First-principles data

Bi1 In1 Se3 in P21/m
functional: r2SCAN meta-GGA
formation energy per atom: -0.54 eV atom⁻¹